Computed values

DFT-r2SCAN gives an In atom (bonded to 6 O; 3.73 Å from the defect) at an O vacancy (charge +2; the missing O was bonded to 1 Ga and 2 Zn; nearest metals Zn at 2.0 Å, Zn at 2.0 Å, Ga at 2.6 Å, Ga at 2.9 Å and In at 3.7 Å) in amorphous InGaZnO4 (remark: not checked against measurements; a learned potential made the glass; includes a lasting rearrangement of the glass; without the cell's charged background, about 0.2 eV higher per unit of positive charge; with the core hole its sign may differ) an initial-state In 1s binding energy relative to the average for indium in the defect-free film of 0.18 eV and an In 1s binding energy shift in the initial-state approximation, relative to the same atom without the defect of 0.09 eV.
DFT-r2SCAN predicts that an In atom (bonded to 5 O; 3.82 Å from the defect) at an O vacancy (charge +2; the missing O was bonded to 3 In and 2 Zn; nearest metals In at 2.0 Å, In at 2.4 Å, Zn at 2.5 Å, Zn at 2.7 Å and In at 2.7 Å) in amorphous In-Zn-O with In:Zn = 1:1 (remark: not checked against measurements; a learned potential made the glass; without the cell's charged background, about 0.2 eV higher per unit of positive charge; with the core hole its sign may differ) has an initial-state In 1s binding energy relative to the average for indium in the defect-free film of 0.44 eV and an In 1s binding energy shift in the initial-state approximation, relative to the same atom without the defect of -0.04 eV.
DFT-r2SCAN gives an In atom (bonded to 4 O; to 5 O without the defect; 2.57 Å from the defect) at an O vacancy (charge +2; the missing O was bonded to 4 In; nearest metals In at 2.3 Å, In at 2.3 Å, In at 2.6 Å, In at 2.6 Å and In at 3.3 Å) in amorphous indium gallium zinc oxide with an atomic ratio of In:Ga:Zn = 4:2:3 (remark: not checked against measurements; a learned potential made the glass; without the cell's charged background, about 0.2 eV higher per unit of positive charge; with the core hole its sign may differ) an initial-state In 1s binding energy relative to the average for indium in the defect-free film of 0.18 eV and an In 1s binding energy shift in the initial-state approximation, relative to the same atom without the defect of 0.42 eV.
DFT-r2SCAN gives an In atom (bonded to 6 O; 3.77 Å from the defect) at an O vacancy (charge 0; the missing O was bonded to 2 In and 1 Ga; nearest metals In at 1.8 Å, In at 2.3 Å, Ga at 2.6 Å, Ga at 3.0 Å and Ga at 3.3 Å) in amorphous indium gallium zinc oxide with an atomic ratio of In:Ga:Zn = 3:2:1 (remark: not checked against measurements; a learned potential made the glass; it may ionize in a larger cell; with the core hole its sign may differ) an initial-state In 1s binding energy relative to the average for indium in the defect-free film of -0.18 eV and an In 1s binding energy shift in the initial-state approximation, relative to the same atom without the defect of 0.02 eV.
DFT-r2SCAN predicts that an In atom (bonded to 6 O; to 5 O without the defect; 2.67 Å from the defect) at interstitial H (charge +1; as a hydroxyl; nearest metals In at 2.5 Å, In at 2.7 Å, In at 2.7 Å, Zn at 2.8 Å and Zn at 3.0 Å) in amorphous indium gallium zinc oxide with an atomic ratio of In:Ga:Zn = 5:1:6 (remark: not checked against measurements; a learned potential made the glass; without the cell's charged background, about 0.2 eV higher per unit of positive charge; with the core hole its sign may differ) has an initial-state In 1s binding energy relative to the average for indium in the defect-free film of -0.13 eV and an In 1s binding energy shift in the initial-state approximation, relative to the same atom without the defect of -0.30 eV.
DFT-r2SCAN gives an In atom (bonded to 6 O; to 5 O without the defect; 3.84 Å from the defect) at an O vacancy holding one H (charge +1; as H on metal; the missing O was bonded to 4 In; nearest metals In at 2.2 Å, In at 2.2 Å, In at 2.4 Å, In at 2.6 Å and In at 3.6 Å) in amorphous In2O3 (remark: not checked against measurements; a learned potential made the glass; includes a lasting rearrangement of the glass; without the cell's charged background, about 0.2 eV higher per unit of positive charge; with the core hole its sign may differ) an initial-state In 1s binding energy relative to the average for indium in the defect-free film of -0.01 eV and an In 1s binding energy shift in the initial-state approximation, relative to the same atom without the defect of -0.15 eV.
DFT-r2SCAN predicts that an In atom (bonded to 5 O and 1 H; to 6 O without the defect; 2.16 Å from the defect) at an O vacancy holding one H (charge +1; as H on metal; the missing O was bonded to 2 In and 2 Zn; nearest metals Zn at 1.9 Å, In at 2.1 Å, In at 2.3 Å, Zn at 2.9 Å and Zn at 3.5 Å) in amorphous In-Zn oxide (In:Zn = 1:2) (remark: not checked against measurements; a learned potential made the glass; without the cell's charged background, about 0.2 eV higher per unit of positive charge; with the core hole its sign may differ) has an initial-state In 1s binding energy relative to the average for indium in the defect-free film of 0.36 eV and an In 1s binding energy shift in the initial-state approximation, relative to the same atom without the defect of 0.49 eV.
DFT-r2SCAN gives an In atom (bonded to 6 O; 2.60 Å from the defect) at interstitial H (charge +1; as a hydroxyl; nearest metals Zn at 2.3 Å, Zn at 2.3 Å, In at 2.6 Å, Ga at 2.8 Å and In at 3.0 Å) in amorphous indium gallium zinc oxide with an atomic ratio of In:Ga:Zn = 2:1:1 (remark: not checked against measurements; a learned potential made the glass; without the cell's charged background, about 0.2 eV higher per unit of positive charge; with the core hole its sign may differ) an initial-state In 1s binding energy relative to the average for indium in the defect-free film of 0.28 eV and an In 1s binding energy shift in the initial-state approximation, relative to the same atom without the defect of 0.03 eV.
DFT-r2SCAN predicts that an In atom (bonded to 5 O and 1 H; to 6 O without the defect; 2.25 Å from the defect) at an O vacancy holding two H (charge +2; as one H on metal and a hydroxyl; the missing O was bonded to 1 In and 2 Zn; nearest metals Zn at 1.9 Å, In at 2.2 Å, Zn at 2.4 Å, In at 3.1 Å and Zn at 3.6 Å) in amorphous In-Ga-Zn oxide (In:Ga:Zn = 2:1:3) (remark: not checked against measurements; a learned potential made the glass; without the cell's charged background, about 0.2 eV higher per unit of positive charge; with the core hole its sign may differ) has an initial-state In 1s binding energy relative to the average for indium in the defect-free film of 0.64 eV and an In 1s binding energy shift in the initial-state approximation, relative to the same atom without the defect of 0.61 eV.
DFT-r2SCAN predicts that an In atom (bonded to 5 O; 3.31 Å from the defect) at interstitial H (charge -1; as H on metal; nearest metals In at 1.9 Å, In at 2.2 Å, In at 2.6 Å, In at 3.2 Å and In at 3.3 Å) in amorphous indium gallium zinc oxide with an atomic ratio of In:Ga:Zn = 10:1:1 (remark: not checked against measurements; a learned potential made the glass; usually not the lowest form at this charge; without the cell's charged background, about 0.2 eV higher per unit of positive charge; with the core hole its sign may differ) has an initial-state In 1s binding energy relative to the average for indium in the defect-free film of 0.15 eV and an In 1s binding energy shift in the initial-state approximation, relative to the same atom without the defect of 0.03 eV.
DFT-r2SCAN gives an In atom (neighbours O at 2.10, 2.10, 2.11, 2.14 and 2.23 Å; nearest metal In at 3.09 Å) in amorphous In-Zn-O with In:Zn = 2:1 (defect-free, quenched sample 2) (remark: not checked against measurements; a learned potential made the glass) an initial-state In 1s binding energy relative to the average for indium in the defect-free film of -0.11 eV.
DFT-r2SCAN predicts that an In atom (bonded to 6 O; 3.92 Å from the defect) at an O vacancy (charge 0; the missing O was bonded to 1 In, 1 Ga and 1 Zn; nearest metals Ga at 1.4 Å, Zn at 2.0 Å, In at 2.0 Å, In at 3.3 Å and Zn at 3.4 Å) in amorphous indium gallium zinc oxide with an atomic ratio of In:Ga:Zn = 2:3:1 (remark: not checked against measurements; a learned potential made the glass; with the core hole its sign may differ) has an initial-state In 1s binding energy relative to the average for indium in the defect-free film of -0.29 eV and an In 1s binding energy shift in the initial-state approximation, relative to the same atom without the defect of 0.40 eV.
DFT-r2SCAN predicts that an In atom (bonded to 5 O; 3.24 Å from the defect) at an O vacancy (charge +2; the missing O was bonded to 3 In and 1 Zn; nearest metals In at 2.4 Å, In at 2.4 Å, In at 2.4 Å, Zn at 2.9 Å and In at 3.2 Å) in amorphous indium gallium zinc oxide with an atomic ratio of In:Ga:Zn = 3:1:2 (remark: not checked against measurements; a learned potential made the glass; without the cell's charged background, about 0.2 eV higher per unit of positive charge; with the core hole its sign may differ) has an initial-state In 1s binding energy relative to the average for indium in the defect-free film of 0.04 eV and an In 1s binding energy shift in the initial-state approximation, relative to the same atom without the defect of -0.10 eV.
DFT-r2SCAN gives an In atom (bonded to 6 O; 3.78 Å from the defect) at an O vacancy (charge 0; the missing O was bonded to 1 Ga and 3 Zn; nearest metals Zn at 1.5 Å, Zn at 1.6 Å, Zn at 1.9 Å, Ga at 2.6 Å and Zn at 3.1 Å) in amorphous In-Ga-Zn oxide (In:Ga:Zn = 1:3:6) (remark: not checked against measurements; a learned potential made the glass; includes a lasting rearrangement of the glass; with the core hole its sign may differ) an initial-state In 1s binding energy relative to the average for indium in the defect-free film of -0.29 eV and an In 1s binding energy shift in the initial-state approximation, relative to the same atom without the defect of -0.10 eV.
DFT-r2SCAN predicts that an In atom (bonded to 6 O; 2.86 Å from the defect) at interstitial H (charge -1; as a hydroxyl; nearest metals Ga at 2.4 Å, In at 2.6 Å, In at 2.6 Å, In at 2.6 Å and In at 2.9 Å) in amorphous indium gallium zinc oxide with an atomic ratio of In:Ga:Zn = 2:2:1 (remark: not checked against measurements; a learned potential made the glass; it may ionize in a larger cell; metals trap two of the electrons, and in HSE06 such forms are almost never as stable as charge +1; without the cell's charged background, about 0.2 eV higher per unit of positive charge; with the core hole its sign may differ) has an initial-state In 1s binding energy relative to the average for indium in the defect-free film of -0.34 eV and an In 1s binding energy shift in the initial-state approximation, relative to the same atom without the defect of 0.04 eV.
DFT-r2SCAN predicts that an In atom (with a share of the trapped electrons; neighbours O at 2.09, 2.12 and 2.15 Å; nearest metal Zn at 2.65 Å; 2.56 Å from the defect) at interstitial H (charge -1; as a hydroxyl; nearest metals In at 2.5 Å, In at 2.6 Å, Zn at 2.6 Å, Zn at 2.8 Å and In at 2.9 Å) in amorphous indium gallium zinc oxide with an atomic ratio of In:Ga:Zn = 1:1:2 (remark: not checked against measurements; a learned potential made the glass; metals trap two of the electrons, and in HSE06 such forms are almost never as stable as charge +1; without the cell's charged background, about 0.2 eV higher per unit of positive charge; with the core hole its sign may differ) has an initial-state In 1s binding energy relative to the average for indium in the defect-free film of 0.03 eV and an In 1s binding energy shift in the initial-state approximation, relative to the same atom without the defect of 0.14 eV.
DFT-r2SCAN predicts that an In atom (bonded to 5 O; 3.19 Å from the defect) at an O vacancy (charge +2; the missing O was bonded to 2 In and 1 Ga; nearest metals In at 2.1 Å, In at 2.2 Å, Ga at 2.2 Å, In at 3.2 Å and In at 3.9 Å) in amorphous indium gallium zinc oxide with an atomic ratio of In:Ga:Zn = 4:1:1 (remark: not checked against measurements; a learned potential made the glass; without the cell's charged background, about 0.2 eV higher per unit of positive charge; with the core hole its sign may differ) has an initial-state In 1s binding energy relative to the average for indium in the defect-free film of 0.08 eV and an In 1s binding energy shift in the initial-state approximation, relative to the same atom without the defect of 0.23 eV.
DFT-r2SCAN gives an In atom (neighbours O at 2.03, 2.14, 2.15 and 2.63 Å; H at 1.75 Å; nearest metal In at 2.99 Å; 1.75 Å from the defect) at an O vacancy holding one H (charge +1; as H on metal; the missing O was bonded to 2 In and 2 Zn; nearest metals In at 2.1 Å, In at 2.3 Å, Zn at 2.5 Å, Zn at 3.1 Å and In at 3.7 Å) in amorphous In-Ga-Zn oxide (In:Ga:Zn = 2:1:2) (remark: not checked against measurements; a learned potential made the glass; without the cell's charged background, about 0.2 eV higher per unit of positive charge; with the core hole its sign may differ) an initial-state In 1s binding energy relative to the average for indium in the defect-free film of 0.15 eV and an In 1s binding energy shift in the initial-state approximation, relative to the same atom without the defect of -0.11 eV.
DFT-r2SCAN gives an In atom (bonded to 4 O; to 5 O without the defect; 2.09 Å from the defect) at an O vacancy holding one H (charge +1; as H on metal; the missing O was bonded to 3 In and 1 Zn; nearest metals Zn at 2.0 Å, In at 2.1 Å, In at 2.2 Å, In at 2.7 Å and Zn at 2.8 Å) in amorphous In-Zn-O with In:Zn = 1:3 (remark: not checked against measurements; a learned potential made the glass; without the cell's charged background, about 0.2 eV higher per unit of positive charge; with the core hole its sign may differ) an initial-state In 1s binding energy relative to the average for indium in the defect-free film of 0.46 eV and an In 1s binding energy shift in the initial-state approximation, relative to the same atom without the defect of 0.28 eV.
DFT-r2SCAN gives an In atom (bonded to 6 O; 2.67 Å from the defect) at interstitial H (charge +1; as a hydroxyl; nearest metals In at 2.6 Å, In at 2.7 Å, In at 2.9 Å, In at 3.0 Å and In at 3.2 Å) in amorphous In-Zn-O with In:Zn = 5:1 (remark: not checked against measurements; a learned potential made the glass; without the cell's charged background, about 0.2 eV higher per unit of positive charge; with the core hole its sign may differ) an initial-state In 1s binding energy relative to the average for indium in the defect-free film of 0.23 eV and an In 1s binding energy shift in the initial-state approximation, relative to the same atom without the defect of 0.24 eV.
DFT-r2SCAN gives an In atom (with a share of the trapped electrons; neighbours O at 2.06, 2.16, 2.27 and 2.47 Å; nearest metal In at 2.80 Å; 3.88 Å from the defect) at interstitial H (charge -1; as a hydroxyl; nearest metals In at 2.7 Å, In at 2.7 Å, In at 2.7 Å, In at 2.8 Å and In at 2.9 Å) in amorphous In-Ga-O with In:Ga = 3:1 (remark: not checked against measurements; a learned potential made the glass; it may ionize in a larger cell; metals trap two of the electrons, and in HSE06 such forms are almost never as stable as charge +1; without the cell's charged background, about 0.2 eV higher per unit of positive charge; with the core hole its sign may differ) an initial-state In 1s binding energy relative to the average for indium in the defect-free film of 0.14 eV and an In 1s binding energy shift in the initial-state approximation, relative to the same atom without the defect of -0.15 eV.
DFT-r2SCAN gives an In atom (bonded to 6 O; 2.87 Å from the defect) at interstitial H (charge +1; as a hydroxyl; nearest metals In at 2.6 Å, In at 2.6 Å, In at 2.8 Å, In at 2.9 Å and In at 3.1 Å) in amorphous indium gallium zinc oxide with an atomic ratio of In:Ga:Zn = 3:1:1 (remark: not checked against measurements; a learned potential made the glass; without the cell's charged background, about 0.2 eV higher per unit of positive charge; with the core hole its sign may differ) an initial-state In 1s binding energy relative to the average for indium in the defect-free film of -0.03 eV and an In 1s binding energy shift in the initial-state approximation, relative to the same atom without the defect of 0.09 eV.
DFT-r2SCAN gives an In atom (bonded to 6 O; 2.90 Å from the defect) at interstitial H (charge +1; as a hydroxyl; nearest metals Zn at 2.4 Å, In at 2.7 Å, In at 2.9 Å, In at 2.9 Å and In at 2.9 Å) in amorphous indium gallium zinc oxide with an atomic ratio of In:Ga:Zn = 5:1:3 (remark: not checked against measurements; a learned potential made the glass; includes a lasting rearrangement of the glass; without the cell's charged background, about 0.2 eV higher per unit of positive charge; with the core hole its sign may differ) an initial-state In 1s binding energy relative to the average for indium in the defect-free film of -0.31 eV and an In 1s binding energy shift in the initial-state approximation, relative to the same atom without the defect of -0.08 eV.
DFT-r2SCAN predicts that an In atom (neighbours O at 2.00, 2.04, 2.23 and 2.39 Å; H at 1.81 Å; nearest metal Ga at 3.26 Å; 1.63 Å from the defect) at an O vacancy holding one H (charge -1; as H on metal; the missing O was bonded to 3 In; nearest metals In at 1.6 Å, In at 2.1 Å, Ga at 3.1 Å, In at 3.5 Å and In at 3.6 Å) in amorphous In-Ga-O with In:Ga = 1:1 (remark: not checked against measurements; a learned potential made the glass; it may ionize in a larger cell; metals trap two of the electrons, and in HSE06 such forms are almost never as stable as charge +1; without the cell's charged background, about 0.2 eV higher per unit of positive charge; with the core hole its sign may differ) has an initial-state In 1s binding energy relative to the average for indium in the defect-free film of 0.20 eV and an In 1s binding energy shift in the initial-state approximation, relative to the same atom without the defect of 0.54 eV.
DFT-r2SCAN predicts that an In atom (bonded to 6 O; 3.64 Å from the defect) at an O vacancy (charge 0; the missing O was bonded to 2 In and 1 Ga; nearest metals Ga at 1.6 Å, In at 1.9 Å, In at 2.4 Å, Ga at 3.0 Å and Ga at 3.4 Å) in amorphous In-Ga-O with In:Ga = 1:2 (remark: not checked against measurements; a learned potential made the glass; with the core hole its sign may differ) has an initial-state In 1s binding energy relative to the average for indium in the defect-free film of 0.20 eV and an In 1s binding energy shift in the initial-state approximation, relative to the same atom without the defect of -0.32 eV.
DFT-r2SCAN gives an In atom (bonded to 6 O; 3.64 Å from the defect) at an O vacancy holding one H (charge -1; as H on metal; the missing O was bonded to 3 In and 1 Ga; nearest metals In at 1.7 Å, Ga at 2.2 Å, In at 2.2 Å, Ga at 2.5 Å and Ga at 3.5 Å) in amorphous In-Ga-O with In:Ga = 2:1 (remark: not checked against measurements; a learned potential made the glass; metals trap two of the electrons, and in HSE06 such forms are almost never as stable as charge +1; without the cell's charged background, about 0.2 eV higher per unit of positive charge; with the core hole its sign may differ) an initial-state In 1s binding energy relative to the average for indium in the defect-free film of -0.23 eV and an In 1s binding energy shift in the initial-state approximation, relative to the same atom without the defect of 0.14 eV.
DFT-r2SCAN gives an In atom (bonded to 4 O; to 5 O without the defect; 1.60 Å from the defect) at an O vacancy (charge +2; the missing O was bonded to 1 In and 3 Zn; nearest metals In at 1.6 Å, Zn at 2.5 Å, Zn at 2.5 Å, Zn at 2.7 Å and Ga at 3.0 Å) in amorphous indium gallium zinc oxide with an atomic ratio of In:Ga:Zn = 1:1:4 (remark: not checked against measurements; a learned potential made the glass; without the cell's charged background, about 0.2 eV higher per unit of positive charge; with the core hole its sign may differ) an initial-state In 1s binding energy relative to the average for indium in the defect-free film of 0.46 eV and an In 1s binding energy shift in the initial-state approximation, relative to the same atom without the defect of 0.39 eV.